Simulation summary

[DFT-LDA] zinc-blende AlP (space group F-43m), (110) surface, 7.7 Å film (remark: doubtful: it includes the strain energy of another functional's geometry): surface energy γ = 1.11 J/m2